Calculated properties

At the r2SCAN+SOC level, hexagonal Hf5 Ni1 Sn3 [P63/mcm] (at the r2SCAN equilibrium geometry) shows an average Fermi velocity of 3.00 ×10⁵ m/s.

According to LAK, hexagonal Ge1 Ni2 Sr1 [P63/mmc] (at the r2SCAN equilibrium geometry) has an average Fermi velocity of 6.21 ×10⁵ m/s.

At the HSE06 level, rhombohedral Mo6 Na1 Se8 [R-3] (at the r2SCAN equilibrium geometry) shows an average Fermi velocity of 2.23 ×10⁵ m/s.

According to PBEsol, orthorhombic Ca4 Ge3 Ni4 [Cmcm] (r²SCAN geometry, a < b < c setting) has an average Fermi velocity of 4.85 ×10⁵ m/s.